Q: What does hybrid DFT (HSE06) give for Cr on Ti's site in rutile TiO2 [P42/mnm] (charge -1, spin 3/2, about D2h symmetry, nucleus: Ti with 6 O at 1.89 to 2.00 Å, 2.91 Å from the atom with the most spin, mean of 2 alike) (remark: hardly checked against measurements for such a metal)?
A: The smallest-magnitude principal value of the ⁴⁷Ti hyperfine tensor is -0.91 MHz, the principal value of A(⁴⁷Ti) with the second-largest magnitude is -1.08 MHz, the principal titanium-47 hyperfine parameter of greatest magnitude is -1.41 MHz and the core contribution to A_iso(⁴⁷Ti) is 0.14 MHz.